{"formula": "substitutional Ag on the Ni site in amorphous Ni50Ta50", "case": "site-averaged", "xc": "RPBE on r2SCAN geometries", "remark": "the same calculation in r2SCAN missed its lab check; a learned potential made the glass; only 2 sites gave a value; sites were chosen for an easy hop of the host's atom", "activation energy of the vacancy hop relative to Ni's own (barrier difference less binding) [eV]": -0.32}
{"formula": "Re on Ni's site in amorphous Ni55W45", "case": "mean over sites", "xc": "PBEsol on r2SCAN geometries", "remark": "the same calculation in r2SCAN missed its lab check; a learned potential made the glass; only 1 site gave a value; sites were chosen for an easy hop of the host's atom", "activation energy of the vacancy hop relative to Ni's own (barrier difference less binding) [eV]": 0.05}
{"formula": "substitutional Bi on the Ni site in amorphous Ni50Zr50", "case": "site-averaged", "xc": "r²SCAN", "remark": "this method missed its lab check; a learned potential made the glass; only 1 site gave a value; sites were chosen for an easy hop of the host's atom", "activation energy of the vacancy hop relative to Ni's own (barrier difference less binding) [eV]": -0.54}